At the GGA-PBEsol level, MgCdAs<sub>4</sub> (P222<sub>1</sub>) (2/2 superlattice) (remark: doubtful) shows a static dielectric constant of 17.8. According to MACE-MPA-0 (machine-learned potential), VAuGa (P-62m) (remark: not the ground state; doubtful: it relaxed to a cell whose proportions differ from the given one's by over 8%) has a shear modulus (Hill average) of 27.93 GPa, a Young's modulus (Hill average) of 77.55 GPa, an elastic constant C11 of 174.2 GPa, an elastic constant C12 of 137.7 GPa, an elastic constant C13 of 92.60 GPa and an elastic constant C33 of 114.0 GPa. At the r²SCAN level, TiRuRhAl (Imm2) shows a volume of 13.8 Å³ per atom. According to GGA-PBEsol, rock-salt yttrium monoantimonide (Fm-3m) has a density of states within about 0.4 eV of the Fermi level of 0.152 states/eV per atom, a shear modulus (Hill average) of 37.22 GPa, a Young's modulus (Hill average) of 94.01 GPa, an elastic constant C11 of 163.0 GPa, an elastic constant C12 of 17.61 GPa and an elastic constant C44 of 22.94 GPa. At the GGA-PBEsol level, AlAsO<sub>4</sub> (aluminum orthoarsenate) (I-4) (remark: without LO-TO splitting) shows a highest zone-center phonon of 949 cm⁻¹. According to vdW-DF3-opt2, RhPd (P3m1) has a volume of 14.4 Å³ per atom. At the GGA-PBEsol level, InAlN<sub>2</sub> (R-3m) (+3.6% isotropic strain within the (0001) plane) (remark: without LO-TO splitting) shows a highest zone-center phonon of 561 cm⁻¹. At the GGA-PBEsol level, HfCr<sub>5</sub>Ga<sub>2</sub> (P-4m2) shows a formation energy of 0.02 eV per atom. At the PET-OMat-S (machine-learned potential) level, EuMnSbF (Pmmn) (at a pressure of 3 GPa) (remark: without LO-TO splitting) shows a highest zone-center phonon of 282 cm⁻¹. According to r²SCAN, Mg<sub>2</sub>SiS<sub>4</sub> (I-42m) has a static dielectric constant of 6.5. According to MACE-MPA-0 (machine-learned potential), Lu<sub>2</sub>Pd<sub>2</sub>Ge (Immm) has a lowest optical phonon at the zone centre (negative if imaginary) of 52.76 cm⁻¹. According to r2SCAN+SOC, SrAl<sub>2</sub> (I4<sub>1</sub>/amd) has a calculated band gap of 0.00 eV.